Simulation summary

Au₇AgIn₂Sn₂ [C2/m, monoclinic], Bi replacing Sn, 1 out of 4
functional: PBEsol
remark: doubtful
density of states within about 0.4 eV of the Fermi level: 0.341 states/eV per atom

CaNi₄AsP₂ [P4/mmm, tetragonal], neutral P-on-As antisite, supercell of 32 atoms
functional: vdW-DF3-opt1
density of states within about 0.4 eV of the Fermi level: 0.636 states/eV per atom

Zr₃IrRhAuZn₃ [P3, trigonal], Li replacing Zn, 1 out of 9
functional: HISS
density of states within about 0.4 eV of the Fermi level: 0.471 states/eV per atom

ZrTiFe₂ [P4/mmm, tetragonal]
functional: r2SCAN
remark: doubtful: the average over energy may be far from the value at the Fermi level itself, and can even change the other way
density of states within about 0.4 eV of the Fermi level: 0.470 states/eV per atom

Zr6InAl [Pm-3], Ge substituting for Al, 1 in 4
functional: HSE06
density of states within about 0.4 eV of the Fermi level: 0.911 states/eV per atom

Fe₃O₄ [I4₁/amd, tetragonal], As replacing O, 1 out of 16
functional: r2SCAN
density of states within about 0.4 eV of the Fermi level: 0.470 states/eV per atom
spin polarisation near the Fermi level: -79.46 %
net spin moment of the cell: 51.43 μB
largest spin moment on one atom: 3.926 μB

NbNi₂Al₅ [C2/m, monoclinic], Co replacing Ni, 1 out of 8
functional: optB86b-vdW
density of states within about 0.4 eV of the Fermi level: 0.318 states/eV per atom

lacunar spinel V₄AlS₈ [F4̄3m, cubic]
functional: LDA
density of states within about 0.4 eV of the Fermi level: 0.666 states/eV per atom

Nb3CrAl2C2 [P3m1]
functional: MS2
density of states within about 0.4 eV of the Fermi level: 0.433 states/eV per atom

SrMgRh₂Ge₂ [P4mm, tetragonal]
functional: HSE06
density of states within about 0.4 eV of the Fermi level: 0.305 states/eV per atom

WPt₃CuAg [I4/mmm, tetragonal]
functional: LDA (VWN)
density of states within about 0.4 eV of the Fermi level: 0.650 states/eV per atom

RuRhGa₂ [P4/mmm, tetragonal], neutral vacancy on the Rh sublattice, supercell of 32 atoms
functional: r2SCAN
density of states within about 0.4 eV of the Fermi level: 0.398 states/eV per atom

W₄PtCuAl₁₀ [Fmmm, orthorhombic], Zn replacing Al (next to 6 Al, 1 Cu, 1 Pt and 4 W), 1 out of 20
functional: r2SCAN+SOC
density of states within about 0.4 eV of the Fermi level: 0.333 states/eV per atom

NbNi₇ [P6̄m2, hexagonal], Au replacing Ni (site 3 of 3), 1 out of 21
functional: LDA
density of states within about 0.4 eV of the Fermi level: 1.321 states/eV per atom

Nb2Si3C5 [P3m1]
functional: BEEF-vdW
density of states within about 0.4 eV of the Fermi level: 0.359 states/eV per atom

Ta16Ru2C9 [C2/m], middle pair
functional: r2SCAN+SOC
density of states within about 0.4 eV of the Fermi level: 0.359 states/eV per atom